Calculated properties

| formula | symmetry | case | functional | remark | result |
|---|---|---|---|---|---|
| ordered BaZr0.5Ti0.5O3 | Fm-3m, cubic | neutral missing Ba atom, simulation box of 30 atoms | DFT-PBEsol | doubtful: the moment doesn't fit the electron count, so bands are partly filled on this k-mesh | cell spin magnetic moment 1.336 Bohr magnetons; largest on-site spin moment 0.147 Bohr magnetons |
| InAlO3 | R3m, rhombohedral | N on the O site (site 1 of 3), N doping level: 16.7% | DFT (LDA) | - | cell spin magnetic moment 1 Bohr magnetons; largest on-site spin moment 0.737 Bohr magnetons |
| PbSnTe2 | R-3m | neutral Te-on-Pb antisite, 28-atom cell | DFT-HSE06 | doubtful | cell spin magnetic moment 0.000 Bohr magnetons |
| SrBiO2Cl | Cmcm, orthorhombic | Se on the Cl site, Se doping level: 25% | DFT-PBEsol | - | cell spin magnetic moment 1 Bohr magnetons; largest on-site spin moment 0.358 Bohr magnetons |
| MnNiTi2O6 | R3, rhombohedral | neutral missing Ti atom (3-fold site), simulation box of 40 atoms | DFT-PBE | - | cell spin magnetic moment 8 Bohr magnetons |
| MgC4H4O4 | C2, monoclinic | neutral H self-interstitial, simulation box of 26 atoms | DFT-PBE | - | cell spin magnetic moment 1 Bohr magnetons; largest on-site spin moment 0.234 Bohr magnetons |
| Mg2Cd4S5Se | P3m1, trigonal | Ag on the Mg site (next to 1 S and 3 Se), 1 out of 6 | DFT-PBE | doubtful: the moment doesn't fit the electron count, so bands are partly filled on this k-mesh | cell spin magnetic moment 0.556 Bohr magnetons; largest on-site spin moment 0.092 Bohr magnetons |
| FeOCl | P2/c, monoclinic | Se on the Cl site, 1 out of 12 | LDA+U | - | cell spin magnetic moment 1 Bohr magnetons; largest on-site spin moment 4.203 Bohr magnetons |
| ordered KTa0.5Nb0.5O3 | Amm2, orthorhombic | neutral missing O atom (site 3 of 5), simulation box of 30 atoms | WC | doubtful | cell spin magnetic moment 0.001 Bohr magnetons |
| 2H-WSe2 | P63/mmc | neutral W vacancy, 24-atom cell | DFT-r2SCAN | doubtful: the moment doesn't fit the electron count, so bands are partly filled on this k-mesh | cell spin magnetic moment 1.868 Bohr magnetons; largest on-site spin moment 0.241 Bohr magnetons |
| ordered In0.2Ga0.6Al0.2As | Cm, monoclinic | Fe on the Ga site (site 2 of 3), 1 out of 9 | DFT-PBE | doubtful: the moment doesn't fit the electron count, so bands are partly filled on this k-mesh | cell spin magnetic moment 3.863 Bohr magnetons; largest on-site spin moment 3.062 Bohr magnetons |
| delafossite CuInO2 | R-3m | neutral O interstitial, 28-atom cell | DFT-PBEsol | - | cell spin magnetic moment 2 Bohr magnetons; largest on-site spin moment 0.415 Bohr magnetons |
| RbMgBO3 | P63/mmc, hexagonal | Ge on the B site, 1 out of 6 | TPSS | - | cell spin magnetic moment 1 Bohr magnetons; largest on-site spin moment 0.333 Bohr magnetons |
| Pb2SSe | R-3m | P substituting for S, 25% P | DFT-PBE | doubtful | cell spin magnetic moment 0.406 Bohr magnetons; largest on-site spin moment 0.050 Bohr magnetons |
| ordered InAl0.5Ga0.5O3 | R3, rhombohedral | Zn on the In site (site 2 of 2), Zn doping level: 25% | DFT (LDA) | doubtful: the moment doesn't fit the electron count, so bands are partly filled on this k-mesh | cell spin magnetic moment 0.814 Bohr magnetons; largest on-site spin moment 0.068 Bohr magnetons |
| YAl5N6 | P3m1 | Pb substituting for Al (site 2 of 5), 1 in 15 | optB88-vdW | - | cell spin magnetic moment 1 Bohr magnetons; largest on-site spin moment 0.213 Bohr magnetons |